## InGaZnO4 (amorphous, low density, 5.24 g/cm³), Ga atom (bonded to 4 O; 3.26 Å from the defect) at interstitial H (charge -1; as a hydroxyl; nearest metals Ga at 2.6 Å, In at 2.7 Å, In at 2.7 Å, In at 2.9 Å and Zn at 3.0 Å)
DFT-r2SCAN results
remark: not checked against measurements; a learned potential made the glass; metals trap two of the electrons, and in HSE06 such forms are almost never as stable as charge +1; includes a lasting rearrangement of the glass; without the cell's charged background, about 0.2 eV higher per unit of positive charge; with the core hole its sign may differ
initial-state gallium 1s core-electron binding energy minus its mean value in the film without defects: 0.07 eV
initial-state gallium 1s core-electron binding energy minus that of the same atom without the defect: 0.01 eV